Calculated properties

r2SCAN+D3(BJ) run on Hf4TaS6Te4 (P-3m1) finished: unit-cell parameter a = 3.700 Å, cell length c = 31.46 Å
r²SCAN run on Ta2NbC3 (P-3m1), phosphorus dopant on a carbon site (next to 3 Nb and 3 Ta), site fraction 1/12 finished: unit-cell parameter a = 3.200 Å, cell length c = 7.851 Å, average distance from the dopant site to its 6 nearest neighbors = 2.426 Å, change in average atomic volume = 3.785 %
GGA-PBE run on ZrTaIr2Si2 (Pmn2_1) finished: unit-cell parameter a = 3.884 Å, b = 6.496 Å, cell length c = 7.387 Å, calculated density = 12.70 g cm⁻³, ⟨dNN⟩ = 2.532 Å, shortest interatomic distance = 2.420 Å
PBE+D3(BJ) run on Ga2TeSe (R3m), with -1% equibiaxial strain parallel to (0001) in the ordered crystal's frame finished: unit-cell parameter a = 3.899 Å, cell length c = 24.49 Å
GGA-PBEsol run on CdSc2O4 (R3m) finished: unit-cell parameter a = 6.299 Å, cell length c = 16.12 Å
GGA-PBEsol run on Pt7Au (Fm-3m), lead dopant on a platinum site (next to 12 Pt), site fraction 1/28 finished: unit-cell parameter a = 7.911 Å, average distance from the dopant site to its 12 nearest neighbors = 2.836 Å, change in average atomic volume = 1.459 %
GGA-PBEsol run on Pt2GeSi, (010) film, about 12 Å thick (on the ordered crystal's own axes) finished: unit-cell parameter a = 3.652 Å, b = 5.662 Å, ⟨dNN⟩ = 2.408 Å, vertical distance between the top and bottom atoms = 10.57 Å
GGA-PBE run on TaW3Si8 (C2/m) finished: unit-cell parameter a = 8.582 Å, b = 3.240 Å, cell length c = 12.58 Å
GGA-PBEsol run on Li2BrCl (Imma) finished: unit-cell parameter a = 7.439 Å, b = 10.52 Å, cell length c = 7.435 Å
GGA-PBE run on LuYO3 (P3m1) finished: unit-cell parameter a = 3.618 Å, cell length c = 5.834 Å, calculated density = 7.833 g cm⁻³, ⟨dNN⟩ = 2.246 Å, shortest interatomic distance = 2.153 Å
GGA-PBEsol run on Mn2PdNi (P4/mmm) finished: unit-cell parameter a = 2.865 Å, cell length c = 6.382 Å, calculated density = 8.717 g cm⁻³, ⟨dNN⟩ = 2.541 Å, shortest interatomic distance = 2.502 Å
GGA-PBE run on KNaSe (F-43m), strontium dopant on a potassium site, x_Sr = 25% finished: unit-cell parameter a = 7.443 Å, average distance from the dopant site to its 4 nearest neighbors = 3.013 Å, change in average atomic volume = 3.325 %
GGA-PBE run on rhombohedral bismuth finished: unit-cell parameter a = 4.590 Å, cell length c = 12.10 Å, calculated density = 9.435 g cm⁻³, ⟨dNN⟩ = 3.111 Å, shortest interatomic distance = 3.111 Å; vs lab value: a = 4.547, c = 11.861 Å (hexagonal axes, polycrystal, phase in warm-pressed Si-Pb-Bi compact, X-ray diffraction), density 9.8 g/cm³ (rhombohedral, 298 K)
GGA-PBE run on HfZr4C2N3 (Cm) finished: unit-cell parameter a = 10.87 Å, b = 3.276 Å, cell length c = 8.028 Å
GGA-PBEsol run on HZO (Pc) finished: unit-cell parameter a = 5.047 Å, b = 5.027 Å, cell length c = 5.231 Å
GGA-PBE run on In4As3P (P-43m), selenium dopant on a phosphorus site, site fraction 1/4 finished: unit-cell parameter a = 6.168 Å, average distance from the dopant site to its 4 nearest neighbors = 2.804 Å, change in average atomic volume = 1.672 %
GGA-PBEsol run on GaAlPSb (R3m) finished: unit-cell parameter a = 4.086 Å, cell length c = 20.43 Å, calculated density = 4.206 g cm⁻³, ⟨dNN⟩ = 2.496 Å, shortest interatomic distance = 2.467 Å
GGA-PBEsol run on In (Im-3m) finished: unit-cell parameter a = 3.705 Å, calculated density = 7.495 g cm⁻³, ⟨dNN⟩ = 3.209 Å, shortest interatomic distance = 3.209 Å; vs lab value: In (phase not stated): density 7.28 g/cm³ (4.2 K)
GGA-PBE run on TiHfCN (P4/mmm) finished: unit-cell parameter a = 3.182 Å, cell length c = 4.409 Å, calculated density = 9.385 g cm⁻³, ⟨dNN⟩ = 2.205 Å, shortest interatomic distance = 2.205 Å
GGA-PBEsol run on α-Cs3Sb2Cl9 (P321), As substituting for Sb, 1 in 4 finished: unit-cell parameter a = 7.473 Å, cell length c = 9.136 Å, average distance from the dopant site to its 6 nearest neighbors = 2.505 Å, change in average atomic volume = -2.280 %
DFT-LDA run on Mg2ZnO3 (P2/m), indium dopant on a zinc site, x_In = 25% finished: unit-cell parameter a = 5.214 Å, b = 3.009 Å, cell length c = 7.378 Å, average distance from the dopant site to its 6 nearest neighbors = 2.211 Å, change in average atomic volume = 5.375 %
DFT-LDA run on Os2P2NCl (Pc) finished: unit-cell parameter a = 5.567 Å, b = 5.598 Å, cell length c = 5.592 Å, calculated density = 9.978 g cm⁻³, ⟨dNN⟩ = 2.091 Å, lattice parameter β (conventional cell) = 110.0 °
GGA-PBE run on GaAlAsSb (R3m), with +0.8% equibiaxial strain parallel to (0001) in the ordered crystal's frame finished: unit-cell parameter a = 4.255 Å, cell length c = 20.68 Å
GGA-PBEsol run on beta-Si3N4 (P63/m), Al substituting for Si, 8.33% Al finished: unit-cell parameter a = 7.671 Å, cell length c = 2.924 Å, average distance from the dopant site to its 4 nearest neighbors = 1.833 Å, change in average atomic volume = 1.610 %
GGA-PBE run on HfNb3C2N2 (P-6m2), sulfur dopant on a nitrogen site, site fraction 1/8 finished: unit-cell parameter a = 3.114 Å, cell length c = 11.04 Å, average distance from the dopant site to its 6 nearest neighbors = 2.421 Å, change in average atomic volume = 3.005 %
GGA-PBEsol run on VNbO4 (Cmmm) finished: unit-cell parameter a = 6.569 Å, b = 6.661 Å, cell length c = 2.954 Å, calculated density = 5.340 g cm⁻³, ⟨dNN⟩ = 1.972 Å, average distance from V to its 6 nearest neighbors = 1.967 Å
GGA-PBEsol run on SnSi4C5 (P3m1), aluminum dopant on a silicon site (site 1 of 4), site fraction 1/16 finished: unit-cell parameter a = 3.173 Å, cell length c = 13.13 Å, average distance from the dopant site to its 4 nearest neighbors = 2.000 Å, change in average atomic volume = 0.458 %
GGA-PBE run on Si4CGe3 (Amm2), bismuth dopant on a silicon site (next to 2 C), site fraction 1/16 finished: unit-cell parameter a = 3.841 Å, b = 7.518 Å, cell length c = 10.71 Å, average distance from the dopant site to its 2 nearest neighbors = 2.722 Å, change in average atomic volume = 2.673 %
GGA-PBE run on 4H-zinc sulfide, gallium dopant on a zinc site (site 2 of 2), x_Ga = 25% finished: unit-cell parameter a = 3.895 Å, cell length c = 13.01 Å, average distance from the dopant site to its 4 nearest neighbors = 2.497 Å, change in average atomic volume = 6.130 %
GGA-PBE run on Cs4PdPtC4 (P-3m1) finished: unit-cell parameter a = 5.750 Å, cell length c = 10.56 Å
GGA-PBE run on Ba2Sn (Pnma) finished: unit-cell parameter a = 8.839 Å, b = 5.687 Å, cell length c = 10.70 Å, calculated density = 4.856 g cm⁻³, ⟨dNN⟩ = 3.543 Å, shortest interatomic distance = 3.503 Å
PBE+D3(BJ) run on TaHfSe4 (P-6m2), As substituting for Se (next to 3 Hf), 1 in 16 finished: unit-cell parameter a = 3.521 Å, cell length c = 12.59 Å, average distance from the dopant site to its 3 nearest neighbors = 2.670 Å, change in average atomic volume = -0.857 %